compound, space group, case, theory, substitutional energy [eV]
Ta4AlGe, I422, "As substituting for Ge, 1 in 4", hybrid DFT (HSE06), -0.2